Q: What does r2SCAN give for La3Hg in Pm-3m?
A: The computed E$_{gap}$ is 0.00 eV.